a free-standing (001) film of 3 cation layers cut from polar orthorhombic (Pca21) HfO2, polar axis c, with 1 × (OH⁻ added on the positive face and H⁺ added on the negative face) per 26 Å² cell by PBEsol on r²SCAN+rVV10 geometries (remark: not checked against measurements; sensitive to the arrangement of H) -> vacuum level step across the film (positive-polarization side minus negative-polarization side) -0.19 eV
a free-standing (011) film of 4 cation layers cut from polar orthorhombic (Pca21) Hf0.5Zr0.5O2, polar axis c, Hf and Zr in alternate planes, with 3 H2O taken up on each face and 1 × (H⁺ taken off on the positive face and H⁺ added on the negative face) per 37 Å² cell by r²SCAN on r²SCAN+rVV10 geometries (remark: not checked against measurements; sensitive to the arrangement of H) -> vacuum level step across the film (positive-polarization side minus negative-polarization side) 0.84 eV